Calculated properties

hybrid DFT (HSE06) predicts that cubic Ce2Rh2O7 (space group No. 227) has a theoretical band gap of 1.60 eV.
DFT (LDA) predicts that monoclinic TiNb7N12 (space group No. 6) (compare: mixture) has a volume in the local-density approximation of 9.51 Å³/atom and an energy of formation ΔEf (DFT-LDA) of -1.376 eV/atom.
DFT (r2SCAN) gives cubic RbBaScWO6 (space group No. 216) a crystallographic density Dx of 6.72 g/cm3 and an E_coh per atom of 6.13 eV/atom.
DFT (r2SCAN) predicts that orthorhombic ZrV2N3 (space group No. 71) has a shear modulus of 160 GPa and a modulus of elasticity of 395 GPa.
DFT (r2SCAN) gives tetragonal LaRuIrSi2 (space group No. 119) a theoretical band gap of 0.00 eV.
DFT (r2SCAN) gives CuTaO3 (space group R-3c) a shear modulus of 74 GPa and a modulus of elasticity of 201 GPa.
r²SCAN+rVV10 gives hexagonal Ta3AsS6 (space group No. 182) a bulk modulus B0 of 89 GPa.
DFT (r2SCAN) predicts that monoclinic Ni21B20(110) (space group No. 12) (NM calculation) has a surface energy of 1.66 J/m^2.
DFT (r2SCAN) predicts that monoclinic MgSc4ZrN6 (space group No. 12) has a crystallographic density Dx of 4.61 g/cm3, an energy relative to competing phases of 2 meV per atom and an E_coh per atom of 6.34 eV/atom.
r²SCAN+rVV10 gives hexagonal Mg3Zr2Bi3(11-20) (space group No. 193) a WF of 3.61 eV.
r²SCAN+rVV10 gives monoclinic Zn5Si28P4 (space group No. 10) an E_form of -0.01 eV/atom.
r²SCAN+rVV10, without spin-orbit coupling, averaged at 300 K, over all directions gives rhombohedral Y6MoH6O6 (space group No. 148) an average hole effective mass of 5.47 m_e.
PBEsol, at the ground state's structure predicts that orthorhombic Na3LaH2O2 (space group No. 51) has an estimated energy of the trivalent cerium 5d state below the bottom of the conduction band of 0.25 eV.
DFT (r2SCAN) gives orthorhombic ZrFeSi2 (space group No. 55) an E_form of -0.60 eV/atom.
DFT (r2SCAN) gives trigonal CsGa3Th3Te3 (space group No. 162) a crystallographic density Dx of 6.95 g/cm3, an energy relative to competing phases of -1 meV per atom, an E_coh per atom of 4.52 eV/atom and a density of states at the Fermi level of 0.21 per eV per atom.
r²SCAN+rVV10 predicts that CsTi3Sb4Te (space group P6/mmm) has a shear modulus of 18 GPa and a modulus of elasticity of 45 GPa.
DFT (r2SCAN) predicts that Cs2Na2SnSi11As8P4 (space group Pm) has a bulk modulus B0 of 29 GPa.
DFT (r2SCAN) gives tetragonal MnSi2(110) (space group No. 139) a WF of 4.20 eV.
DFT (r2SCAN) gives trigonal WPt3 (space group No. 164) an E_form of -0.13 eV/atom.
DFT (r2SCAN) gives hexagonal KSc5O2 (space group No. 187) a theoretical band gap of 0.00 eV.
r²SCAN+rVV10 gives rhombohedral Ge31TcTe32 (space group No. 160) a crystallographic density Dx of 6.19 g/cm3, an energy relative to competing phases of 62 meV per atom, an E_coh per atom of 3.34 eV/atom and a density of states at the Fermi level of 0.00 per eV per atom.
DFT (r2SCAN) predicts that orthorhombic CdZn2O3 (space group No. 36) has a V/N of 13.1 Å³/atom.
hybrid DFT (HSE06) gives InAs a theoretical band gap of 0.35 eV. Experiment gives it a band gap of 0.36 eV (zinc blende).
the study of doping limits (r²SCAN, against HSE06's band edges) gives BeGeAs2 (space group I-42d) an n-type dopability limit below the conduction-band minimum (CBM) of 0.14 eV, a lowest Fermi level attainable by p-type doping, referenced to the VBM of -0.46 eV and a min(n-type doping limit below CBM, p-type doping limit above VBM) of -0.46 eV.
DFT (r2SCAN) predicts that tetragonal Pr2O2Te (space group No. 139) has a crystallographic density Dx of 6.68 g/cm3 and an energy relative to competing phases of -182 meV per atom.
RPBE predicts that the (013) surface of NbGa2 (space group Pnma) (slab: large) has a DFT-RPBE adsorption energy E_ads of H of -0.43 eV.
r²SCAN+U predicts that LiMg2AlV4O8 (space group C222) has a bulk modulus B0 of 174 GPa.
r²SCAN+rVV10 gives cubic Au3NbTe4(100) (space group No. 215) (remark: may be polar) a surface energy of 0.54 J/m^2.
DFT (r2SCAN) gives tetragonal RbHfAsS (space group No. 129) a crystallographic density Dx of 4.94 g/cm3, an energy relative to competing phases of 30 meV per atom and an E_coh per atom of 4.56 eV/atom.
r²SCAN+rVV10 gives monoclinic Co2ZnGa4Ge(11-1) (space group No. 6) (NM calculation) a surface energy of 1.27 J/m^2.
DFT (r2SCAN) gives In17PaMo2TcO36 (space group P1) a bulk modulus B0 of 171 GPa.
r²SCAN+rVV10, against HSE06's band edges predicts that a H_i center in trigonal Mg2BePCl3 (space group No. 164) has a donor ionization energy ΔED from the conduction band edge of 1.50 eV, an acceptor ionisation energy (EA − EV) of 0.91 eV, an energy separation between the deepest defect level and the nearest band edge of 0.91 eV and a formation energy of H_i⁺ at the VBM relative to H2 gas of 1.54 eV.